When SiCO4 (space group P21) (+2.4% biaxial strain in the (001) plane) is calculated with PBEsol, the volume is 10 Å³/atom.
We ran LDA on a nanosheet of WS₂ and found that its mean in-plane Young's modulus of the sheet is 149.5 N/m.